Pb2FeBiO6 in C2/m, (010) surface, 11.3 Å film by DFT-HSE06 (remark: not the ground state; doubtful: it includes the strain energy of another functional's geometry) → surface energy 0.31 J/m²
SmSF (100) in P4/nmm, no. 129, 9.6 Å film by SevenNet-0 (machine-learned potential) → surface energy 0.81 J/m²
Ti₄IrAu (110) in P4/mmm, no. 123, 4.3 Å film by DFT-HSE06 (remark: doubtful: it includes the strain energy of another functional's geometry) → surface energy 2.18 J/m²
ZrCu₃ (0001) in P6₃/mmc, no. 194, 10.4 Å film by DFT-HSE06 (remark: doubtful: it includes the strain energy of another functional's geometry) → surface energy 1.70 J/m²
Ba₃Mg₂Zn (110) in P4/mmm, no. 123, 11.6 Å film by DFT (LDA) (remark: doubtful: it includes the strain energy of another functional's geometry) → surface energy 0.69 J/m²
Al₂Si₂O₇ (010) in C2/m, no. 12, 12.2 Å film by DFT-PBEsol → surface energy 1.34 J/m²
trinickel aluminide (001) in Pmmn, no. 59, 4.3 Å film by DFT (LDA) (remark: doubtful: it includes the strain energy of another functional's geometry) → surface energy 2.39 J/m²
ScPd₅Zn₄ (110) in P4/mmm, no. 123, 9.0 Å film by HISS (remark: doubtful: it includes the strain energy of another functional's geometry) → surface energy 1.15 J/m²